Task: estimate the PBEsol result for rutile-phase TiO2 with 1 substitutional Zr on the Ti sublattice per 8-formula-unit supercell ((001) layer biaxially strained by +2%, P1 space group) (remark: not checked against measurements).
Answer: calculated VBM–CBM gap 2.11 eV

Q: What does LDA give for calcium-doped ZrO2, antipolar orthorhombic phase (Pbca), 3.12% of cation sites doped, 1.56% of oxygen sites vacant as compensation (lattice-matched to the polar phase's (001) plane under 0% biaxial strain, own minimum-energy orientation, cation disorder from a single Zr31CaO63 SQS) (remark: not checked against measurements)?
A: The calculated VBM–CBM gap (counting any defect levels) is 3.58 eV.